DFT results

[HSE06 on r2SCAN geometries] amorphous In-Ga-Zn oxide (In:Ga:Zn = 1:3:2), O atom (bonded to 2 Ga and 1 Zn at 1.83 to 2.00 Å), defect-free, quenched sample 4 (remark: such values missed their lab check; a learned potential made the glass): ¹⁷O QCC (C_Q) = 5.85 MHz
[r2SCAN meta-GGA] an extra Zn atom in amorphous silicon oxycarbide with 9% C and no H, charge 0, mean over cells' lowest sites (remark: this method missed its lab check; the glass is a bond-switching model): separation of the zinc atom from its closest neighbor = 2.45 Å
[a collision-limit estimate on ωB97M(2)//PBE0-D3(BJ)] gas-phase reaction PbF4 → PbF3 + F (remark: not checked against measurements): upper-bound log10 k(p→∞) at 200 °C, with k in s⁻¹ = -16.5, upper-bound log10 k(p→∞) at 300 °C, with k in s⁻¹ = -10.5, upper-bound log10 k(p→∞) at 400 °C, with k in s⁻¹ = -6.3
[r2SCAN+rVV10] a free-standing (100) film of 6 cation layers cut from non-polar orthorhombic (Pbcn) HfO2, indexed on a 4.9 × 5.7 × 5.2 Å cell, at +3% biaxial strain, bare (remark: not checked against measurements): xx component of the bulk stress tensor at equal strain (x along the 5.36 Å in-plane cell vector, positive for tension) = 6.61 GPa, transverse in-plane stress in an equally strained bulk crystal (⊥ to the cell's 5.36 Å side, tension taken as positive) = 4.85 GPa, σ12 magnitude for bulk material strained to match the film (axis 1 along the 5.36 Å cell edge, axis 2 in-plane) = 0.00 GPa, surface stress f along the 5.36 Å cell axis (f > 0 for tension) = -4.61 N/m, surface stress perpendicular to the 5.36 Å cell edge (tensile positive) = -1.83 N/m, magnitude of the shear component of the surface stress along the 5.36 Å axis = 0.00 N/m
[transition-state theory on HSE06-D3(BJ)//r2SCAN+rVV10 with a CCSD(T) cluster correction] Si(100)-(2×1), with one F on each dimer atom, etch step (*Si)2(*SiF)Si• + HCl(g) → (*Si)2(*SiF)SiCl + H(g) (the dangling bond taking Cl from HCl), 1.18 nm² cell (remark: this method missed its lab check on barriers; semilocal DFT tends to lower or remove radicals' barriers): log base 10 of the number of barrier crossings per second per open site from the gas at 25 °C and 1 Torr = -9.9, log base 10 of the number of barrier crossings per second per open site from the gas at 250 °C and 1 Torr = -3.9, log base 10 of the number of barrier crossings per second per open site from the gas at 600 °C and 1 Torr = -0.5, log10 of the rate constant in s⁻¹ for reaction from the adsorbed state at 25 °C = -4.3, log10 of the rate constant in s⁻¹ for reaction from the adsorbed state at 250 °C = 3.3
[r2SCAN-D4//ωB97X-D3(BJ)] gaseous Ru(O2CH)⁺, triplet, cation of: (formato)ruthenium (remark: the singlet is spin-contaminated, so the true gap is probably about twice this): electronic energy difference (singlet minus triplet) = 0.32 eV
[r2SCAN+rVV10] Mo (110), bare, reaction Mo(NtBu)2(NMe2)2 → Mo(NtBu)2(NMe2)* + NMe2* (Mo(NtBu)2(NMe2)2 = bis(tert-butylimido)bis(dimethylamido)molybdenum) at a full inhibitor layer of trimethoxy(propyl)silane (bound by Si(nPr)(OMe)3 → SiC5H13O2* + CH2O* + ½ H2; 2.0 per nm²), surface cell area 1.54 nm² (remark: not checked against measurements; the inhibitors move aside, over an unknown barrier): ETS − E(separated reactants) = 1.84 eV, transition-state energy relative to the adsorbed state = 2.74 eV, shift of the transition-state energy by the inhibitor, inhibited less uninhibited surface, each at its best site = 6.49 eV
[DFT-LDA] wurtzite AlN alloyed with In and Gd at 16.7% and 16.7% of the cation sites, respectively, 0 GPa, Al32In8Gd8N48 quasirandom supercell, single configuration, one polar domain (remark: not checked against measurements): piezoelectric stress coefficient e33 = 1.62 C/m², piezoelectric stress coefficient e31 = -0.66 C/m², piezoelectric stress coefficient e15 = -0.45 C/m², effective piezoelectric stress coefficient e31,f of a clamped film = -1.34 C/m²
[r2SCAN meta-GGA] a-InGaZnO (In:Ga:Zn = 4:2:3), Ga atom (with a share of the trapped electrons; neighbours O at 1.82, 1.84 and 1.90 Å; nearest metal In at 2.90 Å; 1.59 Å from the defect) at an O vacancy (charge 0; the missing O was bonded to 2 In and 1 Ga; nearest metals Ga at 1.6 Å, In at 1.8 Å, In at 1.9 Å, In at 3.1 Å and Ga at 3.3 Å) (remark: a learned potential made the glass): gain ΔNs in sphere-integrated s-state occupation, referenced to the same atom in the defect-free system = 0.05
[r2SCAN meta-GGA] amorphous In-Zn mixed oxide with a molar In-to-Zn ratio of 1:5, O atom (bonded to 1 In and 3 Zn; 3.33 Å from the defect) at an O vacancy (charge 0; the missing O was bonded to 4 Zn; nearest metals Zn at 1.4 Å, Zn at 1.7 Å, Zn at 2.1 Å, Zn at 2.5 Å and Zn at 3.6 Å) (remark: such values missed their lab check; a learned potential made the glass): ¹⁷O QCC (C_Q) = 1.83 MHz, quadrupole asymmetry parameter η = 0.37
[ωB97X-D3(BJ)] saddle point of the gas-phase HfCl4 + Si(OH)(OSiH3)3 → Hf(OH)Cl3 + SiCl(OSiH3)3 reaction, singlet path; second reactant: a molecular model of a lone silanol; surface modeled: silica (remark: another of the model's groups binds in the highest saddle, which may lie too low): incipient Si–Cl bond distance = 2.16 Å, Si–Cl Mayer bond order (forming bond) = 0.85
[r2SCAN+rVV10] amorphous Si3N4 with 4.3 NH2 and 4.3 NH per nm², reaction [C4H10O3Si]H* + MoO2Cl2 → [C4H10O3Si]MoO2Cl* + HCl at a full inhibitor layer of butyltrihydroxysilane (bound by Si(nBu)(OH)3 + NH2* → SiC4H11O3* + NH3; 3.4 per nm²), 1.16 nm² cell (remark: an unconfirmed saddle; one patch of a glass that a learned potential made; the slab has a lower form): qB(reacting O, TS) from Bader charge analysis = -1.40 e, qB(reacting H, TS) from Bader charge analysis = 0.48 e, qB(reacting Mo, TS) from Bader charge analysis = 2.55 e, qB(reacting Cl, TS) from Bader charge analysis = -0.51 e
[HSE06 hybrid DFT] O vacancy with added N near the amorphous Al2O3/amorphous In3GaZn2O8 interface, a-In3GaZn2O8 side of interface 1, d = 2.6 Å (remark: one site in one model; the glass itself may hold the carrier; includes a wider rearrangement of the stack; this method missed its lab check): (+2/0) charge transition level above the VBM of amorphous In3GaZn2O8 = 1.58 eV, (+2/-1) charge transition level above the VBM of amorphous In3GaZn2O8 = 1.55 eV
[r2SCAN+rVV10] Y-doped wurtzite Al0.67Sc0.33N with Y on 16.7% of cation sites, (0001)-oriented film at -2% biaxial strain, single Al24Sc16Y8N48 special quasirandom structure, monodomain (remark: this method missed its lab check): effective piezoelectric coefficient d33,f of a clamped film along the film normal = 11.65 pm/V
[HSE06 hybrid DFT] orthorhombic Si2N2O (#36), phosphorus on the silicon site, charge 0, spin 1/2, about C1 symmetry, nucleus: Si with 1 O at 1.62 Å and 3 N at 1.71 to 1.73 Å, 3.02 Å from the atom with the most spin (remark: this charge is never the stable one; the isotropic part lacks core polarization): smallest-magnitude principal value of the ²⁹Si hyperfine tensor = -27.5 MHz, intermediate-magnitude principal value of the ²⁹Si hyperfine tensor = -27.8 MHz, ²⁹Si principal hyperfine coupling constant of largest magnitude = -33.7 MHz
[ωB97M-V//ωB97X-D3(BJ)] gas-phase dissociative ionization e⁻ + TiCl3(OEt) → TiCl2(OEt) + Cl⁺ + 2 e⁻ (remark: not checked against measurements): thermochemical threshold at 0 K = 16.79 eV